{"compound": "amorphous InGaZnO4 of low density (5.53 g/cm³)", "system": "Ga atom (bonded to 4 O; 3.90 Å from the defect) at an O vacancy holding one H (charge -1; as H on metal; the missing O was bonded to 2 In and 1 Zn; nearest metals Zn at 1.7 Å, In at 1.7 Å, In at 2.3 Å, Zn at 3.2 Å and In at 3.3 Å)", "method": "r2SCAN", "remark": "such values missed their lab check; a learned potential made the glass; metals trap two of the electrons, and in HSE06 such forms are almost never as stable as charge +1", "⁷¹Ga NMR quadrupolar coupling parameter C_Q [MHz]": -14.4, "electric-field-gradient (EFG) asymmetry η": 0.76}